| Crystal | Symmetry | System | Functional | Remark | Overall reaction energy per atom removed [eV] |
|---|---|---|---|---|---|
| bulk NiF2 | P42/mnm | etch reaction NiF2(s) + H(Me2amd)(g) → NiF(Me2amd)(g) + HF(g) (Me2amd = N,N'-dimethylacetamidinate) | HSE06-D3(BJ)//r2SCAN+rVV10 | only r2SCAN+rVV10 has a lab check's verdict | 2.82 |
| LaF3(0001) | - | reaction La* + 3 F* + 2 Htfac(g) → La vacancy + LaF(tfac)2(g) + 2 HF(g) (tfac = trifluoroacetylacetonate) at a top La atom (originally bonded to 9 F), 1.33 nm² cell | rev-vdW-DF2//r2SCAN+rVV10 | r2SCAN+rVV10 missed its lab check on which materials etch | 4.76 |